{"formula": "YIrSi (201) surface", "sg": "No. 62", "xc": "r2SCAN", "surface energy [J/m²]": 1.60}
{"formula": "Ho3CrO6 (10-11) surface", "sg": "No. 148", "xc": "r2SCAN", "surface energy [J/m²]": 1.62}
{"formula": "Ba2ZnO3", "sg": "C2/c", "case": "(100) surface", "xc": "r²SCAN+rVV10", "surface energy [J/m²]": 0.89}
{"formula": "NaNdBr4 (01-1) surface", "sg": "No. 2", "xc": "r²SCAN+rVV10", "surface energy [J/m²]": 0.24}
{"formula": "Zr2As3Se (001) surface", "sg": "No. 99", "xc": "PBEsol", "surface energy [J/m²]": 0.68}
{"formula": "AlTi2V2N3 (10-12) surface", "sg": "No. 194", "xc": "r2SCAN", "surface energy [J/m²]": 1.97}
{"formula": "zirconium silicon selenide (001) surface", "sg": "No. 129", "xc": "r2SCAN", "surface energy [J/m²]": 0.15}
{"formula": "Sr3Ir(CN)3", "sg": "P63/m", "case": "(21-30) surface", "xc": "r2SCAN", "surface energy [J/m²]": 0.63}
{"formula": "Ta4GaSi (110) surface", "sg": "No. 97", "xc": "r2SCAN", "surface energy [J/m²]": 3.07}
{"formula": "Sr3Ni4In4 (321) surface", "sg": "No. 217", "case": "ISPIN = 1", "xc": "r2SCAN", "surface energy [J/m²]": 0.92}
{"formula": "CaY3In4 (02-21) surface", "sg": "No. 166", "xc": "r²SCAN+rVV10", "surface energy [J/m²]": 1.12}
{"formula": "Ag2HgSiS4", "sg": "Pmn21", "case": "(110) surface", "xc": "r²SCAN+rVV10", "surface energy [J/m²]": 0.31}